## Mg-Rh-Sn compound Mg2RhSn in P63/mmc
r2SCAN results
formation energy: -0.48 eV atom⁻¹

## NdCdAsO in P4/nmm
r2SCAN results
formation energy: -1.93 eV atom⁻¹

## Bi3Al5O12 (bismuth aluminum oxide) in Ia-3d
r2SCAN results
formation energy: -2.52 eV atom⁻¹

## La5Nd3O12 (lanthanum neodymium oxide) in P3m1
HSE06 results
formation energy: -3.48 eV atom⁻¹

## Cs2MgSe2 in Ibam
r2SCAN+rVV10 results
formation energy: -1.50 eV atom⁻¹

## Ca2Pd6B (calcium palladium boride) in Fm-3m
r2SCAN results
formation energy: -0.70 eV atom⁻¹

## Ca9W2O9 (calcium tungsten oxide) in I4/mmm
r2SCAN results
formation energy: -2.77 eV atom⁻¹

## Pa2ZrN3 (protactinium zirconium nitride) in P-3m1
r2SCAN results
formation energy: -1.82 eV atom⁻¹

## ordered CuSiAsSe0.25S0.75 in Cm
HSE06 results
formation energy: -0.35 eV atom⁻¹

## InTa2S4 (indium tantalum sulfide) in Pmm2
r2SCAN results
formation energy: -1.09 eV atom⁻¹

## Cu2CdHfS4 in I-4
r2SCAN results
formation energy: -0.90 eV atom⁻¹

## LuPtAs (lutetium platinum arsenide) in P-6m2
r2SCAN results
formation energy: -1.24 eV atom⁻¹

## HfTi2N3 in P63/mmc
r2SCAN results
formation energy: -1.89 eV atom⁻¹

## CeP2O7 in P212121
r2SCAN+U results
formation energy: -2.88 eV atom⁻¹

## Cr4GaB4 (chromium gallium boride) in Pmmm
r2SCAN results
formation energy: -0.32 eV atom⁻¹

## CS2 in Cmce
r2SCAN+rVV10 results
formation energy: 0.30 eV atom⁻¹

## PbCe2ThGe4O16 in P1
r2SCAN results
formation energy: -2.44 eV atom⁻¹

## V2GeP3 in Cm
r2SCAN results
formation energy: -0.49 eV atom⁻¹

## Mg15BeO16 (magnesium beryllium oxide) in F-43m
LDA results
formation energy: -2.40 eV atom⁻¹

## CaTaAsO6 in Pna21
r2SCAN results
formation energy: -2.55 eV atom⁻¹

## MgFe2O3 (magnesium iron oxide) in Cmcm
r2SCAN+U results
formation energy: -1.92 eV atom⁻¹

## Ca8Mg5Fe2Si16O48 in C2
r2SCAN+U results
formation energy: -3.16 eV atom⁻¹

## ordered TlIn0.5Al0.5P2 in I-4
r2SCAN+rVV10 results
formation energy: -0.18 eV atom⁻¹

## Ta6B4C5 in C2/m, NSP calculation
r2SCAN results
formation energy: -0.57 eV atom⁻¹